Computed values

[r2SCAN+rVV10] Tl₂PtCl₆(111) [Fm3̄m]/Rb₂TeCl₆(111) [Fm3̄m] junction: W_sep = 0.34 J/m², minimum distance across the interface d_min = 3.47 Å, interface dipole potential = 0.34 eV
[r2SCAN+rVV10 with HSE06 band edges] In2Se3-tet/Mo₀.₅W₀.₅Te₂ bilayer (remark: this method failed a lab check: barrier for holes): hole barrier from the bottom layer into the top layer = 0.549 eV
[r2SCAN] BaSi₆ on top of Si(001), with segregated Er: specific interface energy γi = 0.00 J/m²
[r2SCAN+rVV10] ScVO₄(100) [I4₁/amd]/AgGaTe₂(101) [I4̄2d] junction: W_sep = 0.28 J/m², minimum distance across the interface d_min = 1.96 Å, interface dipole potential = -0.16 eV
[HSE06 with spin–orbit coupling] Zn₀.₁₈₇₅Cd₀.₀₆₂₅Mg₀.₇₅Te/InSb heterojunction, pseudomorphic on InSb(110): hole barrier from the first layer into the second layer = -1.226 eV, calculated Eg(first layer) = 2.385 eV, calculated Eg(second layer) = 0.077 eV
[HSE06] AlAs(110) [F4̄3m]/ZnSnAs₂(110) [I4̄2d] (remark: not checked against measurements): hole barrier from the film into the substrate = -0.70 eV, electron barrier from the substrate into the film = 0.62 eV
[r2SCAN+rVV10] ZrSe₃(001) [P2₁/m]/LaAlO₃(110) [Pm3̄m] junction: W_sep = 0.46 J/m², minimum distance across the interface d_min = 3.32 Å, interface dipole potential = -0.35 eV
[r2SCAN+rVV10 with HSE06 band edges] Cmcm Zr3AlN(010) on C2/m In2Si2O7(010) (remark: this method failed a lab check: a barrier's change between two metals on one substrate): ΦBn = 0.30 eV, ΦBp = 4.48 eV